{"compound": "Mo(110)-(2×1) with 0.5 ML of O in threefold hollow sites", "system": "surface Mo atom (bonded to 2 O and 10 Mo, and to S of the adsorbate; 1.0 Å below the adsorbate-free surface's top heavy atom) beside intact adsorbed HexSH, θ = 0.89 nm⁻²", "method": "r²SCAN on r²SCAN+rVV10 geometries", "remark": "at best metastable, as a reacted form is lower", "ground-state Bader charge of Mo [e]": 0.70, "Bader charge on Mo in the core-hole state, including the charge of the hole [e]": 0.23}